Calculated properties

A (11-20) film of CaKCO3F (about 8 Å thick, with S for the outermost O) was studied in r²SCAN+rVV10, where its EA equals 1.89 eV.